First-principles data

formula	symmetry	system	functional	remark	result
tetragonal O3PbTi	-	point defect Re_{Ti}	r²SCAN	the spin is unsure	unpaired electrons (charge +3) 0.0; unpaired electrons (charge +2) 1; unpaired electrons (charge +1) 2; unpaired electrons (charge 0) 3; local moment on the Re atom (charge +2, in its PAW sphere) 0.70 μB; local moment on the Re atom (charge +1, in its PAW sphere) 1.44 μB
cubic ordered Ga0.25Al0.75P	P-43m, cubic	point defect Mn_{i}, ordered phase of the alloy	r²SCAN	a lower state may be missing	unpaired electrons (charge +2) 5; unpaired electrons (charge +1) 4; unpaired electrons (charge 0) 3; local moment on the Mn atom (charge +2, in its PAW sphere) 3.97 μB; local moment on the Mn atom (charge +1, in its PAW sphere) 3.56 μB; local moment on the Mn atom (charge 0, in its PAW sphere) 3.18 μB
cubic ordered Mg0.75Cd0.25Te	P-43m, cubic	point defect Rh_{Mg}, ordered phase of the alloy	r2SCAN+rVV10	the spin is unsure	unpaired electrons (charge +2) 1; unpaired electrons (charge 0) 3; unpaired electrons (charge -1) 2; local moment on the Rh atom (charge +2, in its PAW sphere) 0.51 μB; local moment on the Rh atom (charge 0, in its PAW sphere) 1.75 μB; local moment on the Rh atom (charge -1, in its PAW sphere) 1.39 μB
cubic ordered Ga0.875Al0.125As	F-43m, cubic	point defect Fe_{Al}, ordered phase of the alloy	r²SCAN	-	unpaired electrons (charge 0) 5; unpaired electrons (charge -1) 4; local moment on the Fe atom (charge 0, in its PAW sphere) 3.57 μB; local moment on the Fe atom (charge -1, in its PAW sphere) 3.26 μB
Al2MgO4 spinel	-	point defect Ca_{Mg}	r²SCAN	-	unpaired electrons (charge +1) 1; unpaired electrons (charge 0) 0.0
zinc-blende CdTe	-	point defect Mn_{Cd}	r2SCAN+rVV10	-	unpaired electrons (charge 0) 5; local moment on the Mn atom (charge 0, in its PAW sphere) 4.38 μB
alpha-Ga2O3	R-3c	interstitial Pd	r²SCAN	the spin is unsure; a lower state may be missing	unpaired electrons (charge +4) 0.0; unpaired electrons (charge +3) 1; unpaired electrons (charge +2) 2; unpaired electrons (charge +1) 1; unpaired electrons (charge 0) 0.0; local moment on the Pd atom (charge +3, in its PAW sphere) 0.55 μB
B-Nb2O5	-	point defect Ar_{i}	r²SCAN	the spin is unsure; a lower state may be missing; the guest may have taken a host atom's site	unpaired electrons (charge +3) 1; unpaired electrons (charge +2) 0.0; local moment on the Ar atom (charge +3, in its PAW sphere) 0.00 μB